First-principles data

Ti5Co4Al (space group P4/mmm), -1% biaxial strain in the (110) plane; PET-OMat-S (machine-learned potential); strain energy Es 1.926 meV/atom; average in-plane stress (σxx + σyy)/2 (tensile > 0) -2.262 GPa
RuZn7 (space group Fm-3m), +2% uniaxial strain along [001], other dimensions held; PET-MAD-S 1.6 (machine-learned potential); strain energy Es 2.499 meV/atom; uniaxial stress (tension positive) 2.819 GPa
AlAg₄Sc₅ (space group P4/mmm, No. 123), +1.5% (100) biaxial strain; PET-OMat-S (machine-learned potential); strain energy Es 1.583 meV/atom; average in-plane stress (σxx + σyy)/2 (tensile > 0) 0.869 GPa
c-boron nitride, -2% (111) biaxial strain; DFT-PBEsol; strain energy Es 16.74 meV/atom; average in-plane stress (σxx + σyy)/2 (tensile > 0) -23.30 GPa
Co₂TiSi₆ (space group P3̄m1, No. 164), -3% (112̄0) biaxial strain; DFT-r2SCAN (remark: doubtful); strain energy Es 24.28 meV/atom
zinc silicon phosphide (space group Pna2₁, No. 33), uniaxial strain ∥ [100]: +1.5%, transverse dimensions constant; MACE-MPA-0 (machine-learned potential); strain energy Es 1.878 meV/atom; uniaxial stress (tension positive) 2.011 GPa
ordered Hg₀.₂₅Cd₀.₇₅Se₀.₅Te₀.₅ (space group R3m, No. 160), -1% (101̄0) biaxial strain; SOGGA; strain energy Es 1.371 meV/atom; average in-plane stress (σxx + σyy)/2 (tensile > 0) -0.639 GPa
InAu₂Pd (space group P3m1, No. 156), uniaxial strain ∥ [112̄0]: -2.25%; WC (remark: doubtful); strain energy Es -0.091 meV/atom
2H-gallium(II) sulfide, strained +2.25% in shear between [112̄0] and [11̄00]; PET-MAD-S 1.6+D3(BJ) (machine-learned potential); strain energy Es 1.314 meV/atom; τ 0.902 GPa
HfSc₅N₆ (space group C2/m, No. 12), uniaxial strain ∥ [100]: -0.5%; PET-OMAD-S (machine-learned potential); strain energy Es 0.345 meV/atom; uniaxial stress (tension positive) -1.984 GPa
ordered Sc₂Se₁.₅Te₁.₅ (space group R3̄m, No. 166), -0.75% (0001) biaxial strain; rev-vdW-DF2; strain energy Es 1.020 meV/atom; average in-plane stress (σxx + σyy)/2 (tensile > 0) -0.763 GPa
Cu₅PtCo (space group Cm, No. 8), under biaxial strain of +2% in the (001) plane, other dimensions fixed; PET-OMat-S (machine-learned potential); strain energy Es 10.25 meV/atom; average in-plane stress (σxx + σyy)/2 (tensile > 0) 6.315 GPa
C₁₈H₁₂Br₄ (space group P1̄, No. 2), -1.2% (001) biaxial strain; PET-OMAD-S+D3(BJ) (machine-learned potential); strain energy Es 0.235 meV/atom; average in-plane stress (σxx + σyy)/2 (tensile > 0) -0.271 GPa
Na2LiCa6N3Se3 (space group C2/m), -1.5% biaxial strain in the (100) plane; DFT-r2SCAN; strain energy Es 4.135 meV/atom; average in-plane stress (σxx + σyy)/2 (tensile > 0) -2.184 GPa
SnGe₄Si₇ (space group Cm, No. 8), -3% (010) biaxial strain; DFT-r2SCAN; strain energy Es 25.43 meV/atom; average in-plane stress (σxx + σyy)/2 (tensile > 0) -6.224 GPa
V7Rh (space group I4/mmm), -3% biaxial strain in the (001) plane; MACE-MPA-0 (machine-learned potential); strain energy Es 23.95 meV/atom; average in-plane stress (σxx + σyy)/2 (tensile > 0) -9.395 GPa
niobium tetratelluride (space group P4/mcc, No. 124), uniaxial strain ∥ [001]: +2.25%, transverse dimensions constant; TM; strain energy Es 3.860 meV/atom; uniaxial stress (tension positive) 2.043 GPa
tantalum diarsenide (space group C2/m, No. 12), uniaxial strain ∥ [010]: -1.5%; DFT-r2SCAN; strain energy Es 2.756 meV/atom; uniaxial stress (tension positive) -3.171 GPa
β-tin selenide (space group Cmcm, No. 63), uniaxial strain ∥ [001]: -1%; r2SCAN+rVV10; strain energy Es 0.519 meV/atom; uniaxial stress (tension positive) -0.616 GPa
YLiCs₂I₆ (space group Fm3̄m, No. 225), uniaxial strain ∥ [110]: +2%, transverse dimensions constant; DFT-r2SCAN; strain energy Es 1.217 meV/atom; uniaxial stress (tension positive) 0.471 GPa
SnCdAsSb (space group Cc, No. 9), uniaxial strain ∥ [001]: -1%; DFT-PBEsol; strain energy Es 0.608 meV/atom; uniaxial stress (tension positive) -0.586 GPa
ordered Hg₀.₂Zn₀.₈S₀.₄Te₀.₆ (space group R3m, No. 160), -0.5% (0001) biaxial strain; PET-OMAD-S (machine-learned potential); strain energy Es 0.403 meV/atom; average in-plane stress (σxx + σyy)/2 (tensile > 0) -0.493 GPa
ordered Mg₀.₅Zn₀.₅Te (space group Pmn2₁, No. 31), uniaxial strain ∥ [100]: +1%; DFT-r2SCAN; strain energy Es 0.507 meV/atom; uniaxial stress (tension positive) 0.530 GPa
rock-salt calcium oxide (space group Fm3̄m, No. 225), uniaxial strain ∥ [110]: -2.4%; DFT-r2SCAN; strain energy Es 5.081 meV/atom; uniaxial stress (tension positive) -4.965 GPa